Relaxed structures from a DFT study of CH2 on N's site in free-standing monolayer h-BN

They can include metastable forms and reference structures, such as a clean host or a free molecule. Learned potentials proposed many of the starting structures, and made any amorphous part.

A slab (B81CH2N80, charge +2, net moment 1 μB), relaxed in r2SCAN+rVV10:
164
Lattice="22.4948 0 0 -11.2474 19.4811 0 0 0 16" pbc="T T F"
H 10.126 18.852 6.447
N 10.013 18.767 7.468
B 9.999 17.239 7.649
B 17.472 0.011 7.747
B 19.935 0.043 7.723
B 12.5 12.975 7.75
N 9.998 14.422 7.735
N 12.5 14.422 7.737
B -8.74 15.138 7.742
B 6.247 15.147 7.748
B 8.745 15.127 7.732
B 11.252 15.123 7.726
N 6.252 16.598 7.728
N 8.748 16.587 7.695
N 11.25 16.582 7.7
B -9.978 17.293 7.748
B 4.993 17.318 7.743
B 7.488 17.312 7.706
N 4.994 18.762 7.747
N 7.495 18.766 7.718
B 7.504 0.001 7.814
B 10 0 7.79
B 12.493 0 7.77
B 14.986 0.004 7.754
N 7.505 1.443 7.824
N 9.999 1.443 7.794
N 12.493 1.444 7.771
N 14.987 1.445 7.755
N 17.479 1.448 7.759
N 19.967 1.455 7.843
B 8.752 2.165 7.81
B 11.245 2.167 7.783
B 13.738 2.169 7.764
B 16.226 2.173 7.76
B 18.709 2.185 7.805
N 8.75 3.609 7.814
N 11.246 3.609 7.786
N 13.741 3.61 7.768
N 16.236 3.613 7.77
N 18.731 3.617 7.828
B 7.502 4.332 7.833
B 9.999 4.331 7.8
B 12.492 4.331 7.778
B 14.987 4.335 7.769
B 17.481 4.34 7.795
N 7.5 5.774 7.83
N 9.998 5.773 7.801
N 12.495 5.774 7.78
N 14.992 5.776 7.773
N 17.49 5.778 7.794
B 6.253 6.496 7.844
B 8.749 6.494 7.813
B 11.246 6.495 7.789
B 13.744 6.496 7.776
B 16.24 6.498 7.781
B 18.739 6.501 7.815
N -3.751 7.94 7.805
N -1.249 7.936 7.849
N 6.25 7.938 7.832
N 8.748 7.937 7.807
N 11.247 7.937 7.787
N 13.745 7.938 7.775
N 16.244 7.94 7.779
B -5 8.661 7.787
B -2.5 8.658 7.819
B 5 8.659 7.836
B 7.498 8.658 7.814
B 9.998 8.656 7.793
B 12.496 8.656 7.778
B 14.995 8.66 7.774
N -4.998 10.102 7.781
N -2.498 10.101 7.805
N 0.001 10.101 7.828
N 2.5 10.101 7.831
N 4.999 10.101 7.82
N 7.498 10.1 7.802
N 9.998 10.099 7.784
N 12.497 10.099 7.771
N 14.997 10.101 7.769
B -6.248 10.821 7.771
B -3.748 10.823 7.789
B -1.248 10.823 7.811
B 1.25 10.822 7.823
B 3.749 10.823 7.818
B 6.249 10.82 7.804
B 8.747 10.817 7.787
B 11.247 10.817 7.771
B 13.749 10.819 7.765
N -6.247 12.264 7.765
N -3.747 12.266 7.782
N -1.248 12.265 7.799
N 1.251 12.266 7.806
N 3.75 12.266 7.8
N 6.249 12.264 7.788
N 8.748 12.261 7.772
N 11.248 12.261 7.758
N 13.749 12.262 7.756
B -7.496 12.982 7.756
B -4.996 12.986 7.771
B -2.498 12.986 7.788
B 0.001 12.988 7.798
B 2.501 12.987 7.796
B 4.999 12.985 7.785
B 7.497 12.978 7.772
B 9.998 12.973 7.755
N -7.495 14.426 7.752
N -4.997 14.43 7.771
N -2.497 14.43 7.785
N 0.002 14.43 7.788
N 2.502 14.431 7.781
N 5.001 14.431 7.767
N 7.498 14.426 7.753
B -6.244 15.149 7.766
B -3.747 15.152 7.781
B -1.247 15.151 7.786
B 1.25 15.151 7.781
B 3.749 15.152 7.768
N -8.743 16.587 7.752
N -6.246 16.594 7.785
N -3.747 16.594 7.789
N -1.248 16.594 7.785
N 1.251 16.595 7.774
N 3.751 16.596 7.757
B -7.488 17.314 7.799
B -4.993 17.316 7.799
B -2.497 17.315 7.791
B 0 17.317 7.78
B 2.498 17.317 7.764
N -4.994 18.759 7.821
N -2.497 18.759 7.797
N 0 18.759 7.779
N 2.497 18.76 7.761
B 2.526 0.006 7.935
B 5.012 0.002 7.857
N 5.013 1.444 7.877
B 3.774 2.172 7.939
B 6.261 2.168 7.852
N 3.76 3.612 7.937
N 6.255 3.61 7.857
B 5.008 4.334 7.887
B 19.979 4.344 7.878
N -2.506 5.779 7.853
N -0.001 5.768 7.937
N 2.505 5.777 7.916
N 5.003 5.775 7.871
B -1.251 6.495 7.881
B 1.252 6.494 7.912
B 3.754 6.499 7.88
N 1.25 7.936 7.872
N 3.751 7.939 7.856
B 0 8.659 7.852
B 2.501 8.659 7.854
N -9.985 18.74 7.857
N -7.492 18.759 7.863
N 2.525 1.447 8.015
N -1.27 3.617 7.984
B 0.001 4.331 8.01
B 2.514 4.34 7.965
B -11.188 19.456 7.968
B 21.193 2.194 8.072
N 1.265 3.616 8.055
B 1.302 2.187 8.164
C -0.021 1.414 8.446
H -0.033 1.359 9.553

A slab (B81CH2N80, charge +1), relaxed in r2SCAN+rVV10:
164
Lattice="22.4948 0 0 -11.2474 19.4811 0 0 0 16" pbc="T T F"
H 10.138 18.861 6.443
N 10.015 18.768 7.462
B 9.999 17.239 7.633
B 12.493 0.002 7.731
B 14.985 0.005 7.719
B 17.471 0.011 7.722
B 19.935 0.044 7.71
N 12.494 1.444 7.732
N 14.988 1.446 7.72
N 17.48 1.448 7.733
B 11.245 2.167 7.746
B 13.736 2.169 7.726
B 16.225 2.175 7.729
N 11.246 3.609 7.747
N 13.742 3.61 7.727
N 16.237 3.613 7.737
B 12.492 4.332 7.736
B 14.986 4.336 7.731
N 12.495 5.774 7.736
N 14.992 5.775 7.732
B 11.246 6.494 7.747
B 13.742 6.496 7.731
B 16.239 6.499 7.742
N 11.247 7.936 7.742
N 13.745 7.937 7.728
N 16.244 7.939 7.737
B -5.001 8.661 7.748
B 12.496 8.656 7.731
B 14.994 8.658 7.728
N -4.999 10.102 7.739
N 9.998 10.099 7.741
N 12.497 10.099 7.724
N 14.997 10.101 7.722
B -6.248 10.821 7.726
B -3.748 10.822 7.749
B 8.748 10.815 7.746
B 11.248 10.814 7.727
B 13.748 10.817 7.719
N -6.247 12.265 7.722
N -3.748 12.266 7.74
N 6.249 12.264 7.749
N 8.748 12.262 7.732
N 11.248 12.261 7.717
N 13.749 12.262 7.713
B -7.495 12.98 7.716
B -4.996 12.985 7.73
B -2.497 12.987 7.747
B 4.999 12.984 7.747
B 7.497 12.976 7.733
B 9.998 12.971 7.717
B 12.501 12.973 7.711
N -7.496 14.427 7.717
N -4.997 14.43 7.734
N -2.498 14.43 7.744
N 0.002 14.43 7.747
N 2.502 14.431 7.741
N 5.002 14.432 7.728
N 7.499 14.426 7.716
N 9.999 14.422 7.702
N 12.5 14.422 7.705
B -8.74 15.137 7.713
B -6.243 15.149 7.734
B 6.246 15.146 7.712
B 8.745 15.126 7.701
B 11.253 15.122 7.698
B -3.745 15.151 7.744
B -1.248 15.152 7.745
B 1.25 15.152 7.74
B 3.748 15.151 7.728
N -8.743 16.588 7.732
N -1.248 16.595 7.745
N 1.251 16.596 7.733
N 3.752 16.597 7.719
N 6.253 16.598 7.696
N 8.749 16.588 7.671
N 11.251 16.582 7.681
B -9.977 17.293 7.736
B 0 17.317 7.739
B 2.496 17.318 7.725
B 4.992 17.318 7.709
B 7.488 17.312 7.68
N 0 18.76 7.74
N 2.497 18.761 7.722
N 4.994 18.762 7.715
N 7.495 18.766 7.697
B 5.015 0.003 7.848
B 7.506 0.002 7.791
B 9.999 0.001 7.755
N 7.504 1.444 7.804
N 9.999 1.444 7.76
N 19.968 1.455 7.832
B 6.262 2.169 7.841
B 8.753 2.167 7.783
B 18.709 2.186 7.786
N 6.255 3.61 7.847
N 8.75 3.609 7.787
N 18.732 3.617 7.807
B 7.504 4.332 7.814
B 9.998 4.331 7.766
B 17.48 4.341 7.766
N -2.506 5.778 7.834
N 7.501 5.773 7.808
N 9.998 5.773 7.764
N 17.49 5.778 7.762
B 6.253 6.496 7.827
B 8.749 6.494 7.781
B 18.738 6.502 7.787
N -3.751 7.94 7.773
N -1.249 7.935 7.829
N 3.752 7.938 7.843
N 6.25 7.937 7.809
N 8.748 7.936 7.772
B -2.5 8.66 7.79
B 0.001 8.659 7.832
B 2.501 8.659 7.837
B 5.001 8.659 7.815
B 7.5 8.656 7.782
B 9.998 8.655 7.752
N -2.498 10.101 7.77
N 0.001 10.1 7.801
N 2.501 10.101 7.806
N 5 10.101 7.791
N 7.499 10.1 7.766
B -1.248 10.823 7.777
B 1.251 10.822 7.793
B 3.75 10.821 7.787
B 6.249 10.818 7.769
N -1.248 12.265 7.76
N 1.252 12.266 7.769
N 3.751 12.266 7.764
B 0.002 12.987 7.759
B 2.5 12.986 7.758
N -6.246 16.595 7.76
N -3.747 16.595 7.756
B -7.486 17.314 7.782
B -4.991 17.317 7.774
B -2.496 17.317 7.756
N -4.994 18.76 7.803
N -2.497 18.76 7.765
B 2.528 0.006 7.935
N 5.012 1.444 7.874
B 3.776 2.173 7.942
N 3.76 3.612 7.941
B 5.01 4.335 7.884
B 19.979 4.346 7.863
N -0.001 5.767 7.934
N 2.505 5.777 7.918
N 5.003 5.775 7.864
B -1.251 6.496 7.867
B 1.253 6.496 7.908
B 3.756 6.499 7.875
N 1.25 7.935 7.86
N -9.986 18.74 7.856
N -7.492 18.759 7.856
N 2.525 1.446 8.021
N -1.27 3.617 7.98
B 0.001 4.332 8.01
B 2.515 4.341 7.97
B -11.187 19.456 7.97
B 21.193 2.195 8.068
N 1.264 3.616 8.061
B 1.303 2.188 8.169
C -0.023 1.413 8.451
H -0.04 1.361 9.557

A slab (B81CH2N80, charge +1), relaxed in r2SCAN+rVV10:
164
Lattice="22.4948 0 0 -11.2474 19.4811 0 0 0 16" pbc="T T F"
H 0.445 1.705 7.033
C -0.05 1.414 7.992
N 2.559 1.446 8.043
N 19.943 1.445 8.043
B 21.124 2.215 8.02
B 1.44 2.274 8.029
N -1.275 3.634 8.046
N 1.282 3.657 8.049
N -9.987 18.724 8.033
N 9.974 18.713 8.035
B 11.231 19.351 8.012
B -8.731 19.457 8.048
B 7.509 -0.001 8.145
B 14.986 -0.001 8.149
N 5.03 1.444 8.106
N 17.469 1.443 8.11
B 3.817 2.181 8.082
B 6.28 2.172 8.135
B 16.221 2.169 8.137
B 18.693 2.175 8.083
N 3.773 3.621 8.097
N 6.265 3.613 8.145
N 16.234 3.611 8.143
N 18.727 3.616 8.095
B 5.03 4.347 8.13
B 17.473 4.341 8.127
B -0.012 4.355 8.058
B 2.548 4.379 8.085
B 19.959 4.36 8.082
N -2.511 5.788 8.106
N 0 5.779 8.09
N 2.516 5.798 8.11
N 5.012 5.783 8.145
N 17.487 5.779 8.138
B -1.259 6.508 8.107
B 1.256 6.511 8.11
B 3.772 6.517 8.136
B 18.729 6.509 8.129
N -3.755 7.944 8.141
N -1.252 7.941 8.127
N 1.251 7.942 8.13
N 3.757 7.948 8.15
B -2.505 8.665 8.138
B -0.001 8.666 8.134
B 2.505 8.667 8.145
N -2.501 10.103 8.146
N 0 10.103 8.145
B -1.251 10.826 8.148
N -6.247 12.263 8.148
N -3.749 12.265 8.15
N 11.248 12.259 8.148
N 13.748 12.26 8.146
B -4.998 12.984 8.146
B 9.997 12.974 8.142
B 12.498 12.974 8.138
B 14.999 12.977 8.141
N -7.494 14.421 8.126
N -4.997 14.428 8.139
N 4.995 14.427 8.15
N 7.492 14.419 8.136
N 9.995 14.417 8.121
N 12.499 14.418 8.117
B -6.245 15.143 8.127
B -3.747 15.148 8.144
B 6.243 15.143 8.137
B 8.739 15.127 8.118
B 11.246 15.126 8.105
B 13.752 15.129 8.11
N -8.74 16.576 8.088
N -6.245 16.591 8.115
N -3.748 16.593 8.142
N 3.745 16.592 8.149
N 6.242 16.589 8.125
N 8.734 16.571 8.095
N 11.246 16.573 8.075
B -7.49 17.3 8.093
B -4.992 17.311 8.127
B 4.99 17.311 8.136
B 7.486 17.301 8.101
B 9.98 17.265 8.068
B 12.506 17.269 8.065
N -7.492 18.755 8.079
N -4.993 18.758 8.125
N 4.991 18.756 8.132
N 7.487 18.753 8.085
B -6.23 19.477 8.103
B 6.229 19.478 8.109
B 8.722 19.466 8.051
B 10.001 0 8.167
B 12.494 0 8.168
N 7.513 1.444 8.151
N 10.002 1.443 8.173
N 12.494 1.442 8.174
N 14.984 1.442 8.154
B 8.762 2.168 8.168
B 11.249 2.167 8.178
B 13.737 2.167 8.168
N 8.756 3.61 8.175
N 11.249 3.609 8.183
N 13.742 3.609 8.173
B 7.516 4.337 8.166
B 10.005 4.333 8.183
B 12.495 4.333 8.181
B 14.985 4.335 8.162
N 7.507 5.777 8.173
N 10.002 5.774 8.185
N 12.496 5.774 8.182
N 14.991 5.775 8.167
B 6.265 6.504 8.164
B 8.757 6.499 8.181
B 11.25 6.496 8.184
B 13.743 6.497 8.175
B 16.235 6.501 8.156
N 6.255 7.942 8.169
N 8.752 7.939 8.18
N 11.249 7.937 8.181
N 13.746 7.938 8.174
N 16.242 7.94 8.159
B 5.009 8.668 8.162
B 7.506 8.662 8.174
B 10.001 8.658 8.178
B 12.497 8.658 8.175
B 14.993 8.66 8.166
B 17.489 8.664 8.152
N -5 10.103 8.153
N 2.5 10.104 8.153
N 5.001 10.105 8.164
N 7.5 10.101 8.17
N 9.999 10.099 8.17
N 12.498 10.099 8.166
N 14.996 10.101 8.161
B -3.751 10.824 8.15
B 1.25 10.826 8.151
B 3.751 10.826 8.159
B 6.252 10.823 8.165
B 8.75 10.818 8.166
B 11.249 10.817 8.162
B 13.747 10.818 8.159
B 16.245 10.821 8.155
N -1.25 12.266 8.152
N 1.249 12.266 8.155
N 3.748 12.265 8.159
N 6.247 12.263 8.159
N 8.747 12.26 8.154
B -2.5 12.987 8.151
B -0.001 12.988 8.155
B 2.498 12.987 8.157
B 4.997 12.984 8.156
B 7.496 12.977 8.15
N -2.499 14.429 8.151
N -0.001 14.429 8.157
N 2.497 14.429 8.157
B 3.745 15.148 8.152
B -1.25 15.15 8.155
B 1.248 15.15 8.158
N -1.25 16.594 8.158
N 1.248 16.593 8.16
B -2.496 17.314 8.152
B -0.001 17.315 8.162
B 2.495 17.314 8.157
N -2.496 18.758 8.156
N -0.001 18.758 8.167
N 2.495 18.758 8.16
H 0.427 1.691 8.967

A slab (B81CH2N80, net moment 1 μB), relaxed in r2SCAN+rVV10:
164
Lattice="22.4948 0 0 -11.2474 19.4811 0 0 0 16" pbc="T T F"
H 0.665 1.828 6.47
B 1.236 2.156 7.531
N 2.509 1.432 7.719
N 1.245 3.622 7.72
N 3.744 3.604 7.745
B 10 -0.001 7.814
B 12.499 0 7.848
N 5.003 1.439 7.795
N 7.5 1.441 7.797
N 9.998 1.442 7.811
N 12.497 1.443 7.843
B 3.75 2.157 7.758
B 6.25 2.162 7.791
B 8.748 2.163 7.8
B 11.247 2.164 7.822
N 6.246 3.606 7.781
N 8.746 3.606 7.796
N 11.246 3.607 7.813
N 13.745 3.608 7.842
B -0.004 4.335 7.848
B 2.494 4.333 7.758
B 4.996 4.327 7.768
B 7.496 4.327 7.787
B 9.996 4.328 7.8
B 12.495 4.329 7.819
N -2.506 5.782 7.848
N -0.004 5.778 7.823
N 2.498 5.777 7.795
N 4.996 5.771 7.781
N 7.496 5.77 7.786
N 9.996 5.771 7.794
N 12.495 5.771 7.805
N 14.994 5.773 7.823
N 17.492 5.776 7.844
B -3.755 6.5 7.828
B -1.253 6.5 7.828
B 1.248 6.498 7.798
B 3.747 6.496 7.791
B 6.246 6.492 7.787
B 8.746 6.492 7.79
B 11.245 6.492 7.795
B 13.744 6.493 7.805
B 16.243 6.496 7.819
N -3.752 7.941 7.798
N -1.252 7.942 7.804
N 1.249 7.94 7.794
N 3.748 7.938 7.796
N 6.247 7.936 7.795
N 8.746 7.935 7.793
N 11.245 7.935 7.791
N 13.745 7.936 7.79
N 16.244 7.938 7.793
B -5.001 8.661 7.788
B -2.501 8.662 7.793
B -0.001 8.662 7.795
B 2.499 8.66 7.796
B 4.998 8.659 7.8
B 7.497 8.657 7.799
B 9.996 8.656 7.795
B 12.495 8.657 7.789
B 14.994 8.658 7.786
N -5 10.103 7.776
N -2.5 10.104 7.781
N 0 10.104 7.791
N 2.5 10.103 7.801
N 4.999 10.102 7.811
N 7.497 10.1 7.812
N 9.996 10.099 7.804
N 12.496 10.099 7.79
N 14.996 10.1 7.778
B -6.249 10.822 7.775
B -3.749 10.824 7.776
B -1.249 10.825 7.785
B 1.25 10.825 7.798
B 3.75 10.824 7.813
B 6.248 10.823 7.821
B 8.747 10.821 7.818
B 11.246 10.82 7.805
B 13.746 10.82 7.786
N -6.247 12.264 7.776
N -3.748 12.266 7.774
N -1.248 12.267 7.786
N 1.251 12.268 7.806
N 3.751 12.267 7.828
N 6.249 12.266 7.842
N 8.748 12.264 7.842
N 11.247 12.262 7.823
N 13.747 12.263 7.793
B -7.497 12.983 7.788
B -4.998 12.986 7.776
B -2.498 12.988 7.782
B 0.002 12.989 7.799
B 2.501 12.989 7.824
B 5 12.989 7.848
B 9.998 12.984 7.85
B 12.497 12.983 7.819
N -7.495 14.425 7.798
N -4.996 14.428 7.782
N -2.497 14.43 7.787
N 0.003 14.432 7.808
N 2.502 14.432 7.84
N 12.499 14.424 7.844
B -8.745 15.143 7.828
B -6.246 15.148 7.794
B -3.747 15.151 7.786
B -1.247 15.152 7.8
B 1.252 15.153 7.83
N -8.742 16.584 7.847
N -6.245 16.59 7.804
N -3.746 16.593 7.791
N -1.247 16.595 7.806
N 1.253 16.596 7.841
B -7.494 17.31 7.828
B -4.996 17.313 7.795
B -2.497 17.315 7.799
B 0.003 17.317 7.825
N -7.495 18.752 7.822
N -4.996 18.756 7.794
N -2.497 18.758 7.802
N 0.002 18.759 7.828
B -8.745 19.474 7.847
B -6.246 19.477 7.798
B -3.747 19.479 7.797
B 14.999 0.001 7.904
N 14.996 1.444 7.895
B 13.746 2.165 7.859
B 16.244 2.167 7.918
N 16.243 3.61 7.889
B -2.51 4.344 7.93
B 14.994 4.33 7.85
B 17.491 4.334 7.895
B 7.499 12.986 7.859
N 5.001 14.432 7.874
N 7.499 14.429 7.894
N 9.998 14.426 7.888
B 8.749 15.148 7.918
B 11.249 15.144 7.894
B 3.752 15.154 7.869
B 6.251 15.153 7.904
N 3.753 16.597 7.89
N 6.253 16.597 7.943
B -9.99 17.3 7.929
B 2.503 17.318 7.869
B 5.003 17.318 7.928
N 2.502 18.76 7.874
N 5.003 18.762 7.943
B 17.5 0.003 7.989
N 17.493 1.446 7.973
B 18.738 2.172 8.015
N -1.262 3.628 8.004
N 18.739 3.615 7.956
N 8.749 16.59 7.973
N 11.251 16.585 7.955
B 7.503 17.318 7.989
B 10 17.305 8.014
N -9.986 18.739 8.002
N 7.507 18.764 8.04
B 20.005 0.005 8.123
N 19.986 1.457 8.133
N 10.005 18.744 8.133
B 21.215 2.208 8.242
B 11.27 19.433 8.241
C 0.024 1.456 8.574
H 0.486 1.723 9.53

A slab (B81CH2N80, net moment 1 μB), relaxed in r2SCAN+rVV10:
164
Lattice="22.4948 0 0 -11.2474 19.4811 0 0 0 16" pbc="T T F"
B 11.248 6.494 6.849
N 11.248 7.937 6.843
B 9.998 8.659 6.846
B 12.497 8.659 6.847
B 7.499 -0.001 6.948
B 9.998 -0.001 6.894
B 12.497 -0.001 6.894
B 14.997 -0.001 6.948
N 7.501 1.443 6.946
N 9.998 1.442 6.891
N 12.497 1.442 6.891
N 14.995 1.443 6.946
B 8.749 2.164 6.908
B 11.248 2.164 6.882
B 13.746 2.164 6.909
N 8.749 3.607 6.894
N 11.248 3.607 6.871
N 13.746 3.607 6.895
B 7.5 4.329 6.914
B 9.998 4.329 6.871
B 12.497 4.329 6.872
B 14.995 4.329 6.915
N 7.5 5.772 6.889
N 9.998 5.772 6.856
N 12.497 5.772 6.857
N 14.996 5.772 6.891
B 6.25 6.494 6.902
B 8.749 6.494 6.862
B 13.747 6.494 6.864
B 16.245 6.494 6.905
N -3.75 7.938 6.916
N 3.75 7.937 6.913
N 6.249 7.937 6.875
N 8.749 7.937 6.85
N 13.747 7.937 6.852
N 16.246 7.937 6.878
B -4.999 8.659 6.884
B -2.499 8.657 6.914
B 0 8.656 6.931
B 2.5 8.657 6.913
B 5 8.659 6.882
B 7.499 8.659 6.857
B 14.996 8.659 6.86
N -4.999 10.101 6.867
N -2.499 10.1 6.88
N 0 10.099 6.888
N 2.499 10.1 6.878
N 4.999 10.101 6.864
N 7.499 10.102 6.856
N 9.998 10.102 6.855
N 12.497 10.102 6.856
N 14.997 10.102 6.858
B -6.248 10.823 6.865
B -3.749 10.822 6.868
B -1.249 10.821 6.874
B 1.25 10.821 6.873
B 3.749 10.822 6.866
B 6.249 10.823 6.862
B 8.748 10.824 6.865
B 11.248 10.824 6.869
B 13.747 10.824 6.866
N -6.248 12.266 6.876
N -3.749 12.265 6.864
N -1.249 12.265 6.858
N 1.25 12.265 6.858
N 3.749 12.265 6.862
N 6.249 12.266 6.874
N 8.748 12.266 6.892
N 11.248 12.267 6.905
N 13.747 12.267 6.893
B -7.498 12.987 6.902
B -4.999 12.987 6.878
B -2.499 12.987 6.862
B 0 12.986 6.857
B 2.5 12.987 6.861
B 4.999 12.987 6.877
B 7.498 12.987 6.901
B 9.998 12.988 6.927
B 12.497 12.988 6.928
N -7.497 14.429 6.944
N -4.999 14.431 6.9
N -2.499 14.43 6.869
N 0 14.43 6.858
N 2.5 14.43 6.868
N 4.999 14.431 6.899
N 7.498 14.429 6.944
B -6.248 15.152 6.945
B -3.749 15.152 6.895
B -1.249 15.151 6.867
B 1.25 15.151 6.866
B 3.75 15.152 6.894
B 6.249 15.152 6.944
N -3.749 16.595 6.917
N -1.25 16.594 6.877
N 1.25 16.594 6.877
N 3.75 16.595 6.917
B -2.499 17.316 6.901
B 0 17.316 6.878
B 2.5 17.316 6.9
N -2.499 18.759 6.91
N 0 18.759 6.884
N 2.5 18.759 6.91
B 6.253 2.165 6.991
B 16.242 2.165 6.992
N 6.252 3.608 6.967
N 16.243 3.608 6.968
B 5.003 4.33 7.002
B 17.492 4.33 7.004
N -2.503 5.776 7.032
N 2.504 5.776 7.031
N 5.001 5.773 6.951
N 17.494 5.773 6.954
B -3.752 6.496 6.964
B -1.25 6.492 7.027
B 1.251 6.492 7.026
B 3.752 6.496 6.962
N -1.249 7.934 6.953
N 1.25 7.934 6.952
N 9.998 14.43 6.994
N 12.497 14.43 6.994
B -8.746 15.15 7.005
B 8.747 15.15 7.004
N -6.248 16.595 6.995
N 6.249 16.595 6.995
B -4.998 17.316 6.969
B 4.999 17.316 6.969
N -4.999 18.759 6.993
N 4.999 18.759 6.992
B 5.001 -0.001 7.074
B 17.495 -0.001 7.073
N 5.006 1.443 7.07
N 17.489 1.443 7.069
N 3.757 3.61 7.099
N 18.738 3.61 7.099
B 2.509 4.338 7.128
B 19.986 4.338 7.129
N 0 5.769 7.094
B 11.248 15.151 7.055
N -8.744 16.589 7.086
N 8.745 16.589 7.086
B -7.497 17.315 7.083
B 7.497 17.315 7.083
B 3.762 2.166 7.156
B 18.733 2.166 7.156
B 0 4.33 7.232
N 11.248 16.589 7.186
B -9.989 17.306 7.222
B 9.99 17.305 7.222
N -7.496 18.759 7.158
N 7.497 18.759 7.157
N 2.522 1.448 7.327
N 19.973 1.448 7.326
N -1.267 3.622 7.28
N 1.267 3.622 7.279
B -8.742 19.475 7.324
B 8.743 19.476 7.323
N -9.981 18.732 7.42
N 9.982 18.732 7.418
B 1.3 2.192 7.491
B 21.195 2.192 7.49
B 11.248 19.393 7.82
C 0 1.495 7.962
H 0 1.823 9.02
H 11.243 19.139 9.157

A slab (B81CH2N80, net moment 1 μB), relaxed in r2SCAN+rVV10:
164
Lattice="22.4948 0 0 -11.2474 19.4811 0 0 0 16" pbc="T T F"
B 1.311 2.2 6.652
N 2.501 1.437 6.839
N 1.246 3.611 6.839
N 3.749 3.607 6.827
B 5.001 4.33 6.848
B 7.496 0 6.925
B 9.997 0 6.925
B 12.498 0 6.949
N 5.001 1.444 6.906
N 7.499 1.443 6.903
N 9.998 1.443 6.914
N 12.498 1.443 6.948
B 3.756 2.164 6.858
B 6.251 2.165 6.889
B 8.749 2.165 6.9
B 11.249 2.164 6.927
N 6.25 3.608 6.863
N 8.75 3.608 6.89
N 11.249 3.608 6.924
B 2.503 4.335 6.858
B 7.5 4.33 6.874
B 10 4.33 6.905
B 12.5 4.329 6.949
N 2.501 5.773 6.905
N 5 5.773 6.863
N 7.5 5.773 6.874
N 10 5.773 6.907
B 3.751 6.495 6.888
B 6.251 6.495 6.873
B 8.75 6.495 6.894
B 11.25 6.494 6.931
N 1.249 7.931 6.948
N 3.75 7.937 6.901
N 6.25 7.937 6.888
N 8.75 7.938 6.906
N 11.249 7.938 6.94
B 2.499 8.656 6.924
B 5 8.659 6.899
B 7.5 8.66 6.904
B 10 8.66 6.93
N 2.499 10.099 6.928
N 4.999 10.102 6.912
N 7.5 10.102 6.922
N 9.999 10.103 6.949
B 1.249 10.821 6.945
B 3.749 10.822 6.923
B 6.25 10.824 6.925
B 8.749 10.825 6.947
N 1.249 12.264 6.944
N 3.749 12.265 6.934
N 6.249 12.266 6.945
B 2.499 12.986 6.94
B 4.999 12.988 6.947
N -0.001 14.43 6.949
N 2.499 14.43 6.947
B 1.249 15.151 6.947
N -1.251 16.595 6.945
N 1.249 16.595 6.948
B -2.501 17.317 6.946
B -0.001 17.316 6.942
N -5.003 18.761 6.949
N -2.501 18.76 6.93
N 0 18.759 6.936
B 4.993 0 6.953
B 14.998 -0.001 7.005
N 14.997 1.442 7.009
B 13.748 2.164 6.976
N 13.749 3.607 6.976
B 15 4.328 7.011
N 0.001 5.76 7.027
N 12.499 5.772 6.951
N 14.999 5.771 7.006
B 1.247 6.488 6.952
B 13.75 6.493 6.978
B 16.25 6.492 7.028
N -3.746 7.931 7.033
N -1.248 7.93 7.021
N 13.749 7.937 6.98
N 16.249 7.935 7.014
B -4.996 8.655 7.019
B -2.498 8.654 7.019
B 0 8.654 6.979
B 12.499 8.659 6.965
B 14.999 8.658 6.997
N -4.998 10.1 7.008
N -2.499 10.098 6.999
N 0 10.098 6.966
N 12.499 10.103 6.979
N 14.998 10.102 7
B -6.248 10.823 7.006
B -3.748 10.821 7
B -1.25 10.82 6.979
B 11.249 10.825 6.977
B 13.748 10.824 6.997
N -6.249 12.267 7.008
N -3.75 12.265 6.992
N -1.25 12.264 6.968
N 8.749 12.268 6.974
N 11.248 12.268 7.005
N 13.747 12.268 7.014
B -7.499 12.991 7.018
B -5 12.988 7
B -2.5 12.987 6.977
B -0.001 12.986 6.953
B 7.499 12.989 6.974
B 9.999 12.99 7.009
B 12.497 12.991 7.027
N -7.501 14.435 7.033
N -5.001 14.432 6.999
N -2.501 14.43 6.969
N 4.999 14.431 6.967
N 7.498 14.431 7.007
B -6.251 15.155 7.019
B -3.751 15.153 6.979
B -1.251 15.151 6.954
B 3.749 15.152 6.964
B 6.249 15.153 7.003
N -6.253 16.599 7.021
N -3.752 16.596 6.967
N 3.749 16.595 6.98
N 6.249 16.596 7.041
B -5.002 17.318 6.98
B 2.499 17.316 6.965
B 4.999 17.316 7.022
N -7.508 18.766 7.027
N 2.5 18.759 6.969
N 5 18.759 7.042
B 2.485 0.004 7.063
B 17.497 -0.001 7.115
N 17.495 1.442 7.117
B 16.247 2.163 7.058
N 16.249 3.606 7.056
B -0.004 4.314 7.063
B 17.5 4.326 7.1
N -2.494 5.761 7.092
N 17.499 5.769 7.066
B -3.744 6.487 7.063
B -1.247 6.486 7.056
N 9.998 14.433 7.055
N 12.496 14.434 7.064
B -8.751 15.159 7.062
B 8.748 15.153 7.056
B 11.247 15.157 7.099
N -8.754 16.605 7.092
N 8.746 16.594 7.116
B -7.503 17.322 7.056
B 7.498 17.317 7.114
B 18.743 2.161 7.212
N 18.748 3.605 7.184
B -2.49 4.317 7.189
N 11.247 16.598 7.183
B -10.003 17.33 7.188
B 9.994 17.315 7.211
N 7.499 18.76 7.185
N -1.236 3.592 7.308
N -10.004 18.778 7.308
B 8.743 19.478 7.339
N 19.981 1.446 7.381
N 9.993 18.745 7.38
B 21.209 2.175 7.639
B 11.239 19.444 7.639
C -0.185 1.336 8.405
H 0.719 1.858 8.714
H 21.805 1.044 9.348
